Computed values

[r²SCAN] CaGe2Br6 in R-3m, no. 166: computed band-gap energy = 2.44 eV
[LDA] Cu2AuPd2 in C2/m, no. 12: computed band-gap energy = 0.00 eV
[PBEsol] Be2SiCN4 in I212121: computed band-gap energy = 3.53 eV
[DSH] MnCa2O3 in Immm, no. 71: computed band-gap energy = 5.57 eV